Simulation summary

Task: estimate the LDA result for rhombohedral TiTaCN (R3m) (P = 2 GPa).
Answer: volume change -0.617 %

Q: What does r2SCAN give for tetragonal Pb2HgSn2Te5 (P4mm) (P = 2 GPa)?
A: The volume change is -4.092 %.

Q: What does PBE give for titanium dioxide (anatase) (P = 8 GPa)?
A: The volume change is -4.330 %.

Q: What does PBEsol give for CsLaTi2S6 (P-6m2) (at 4.5 GPa)?
A: The volume change is -6.400 %.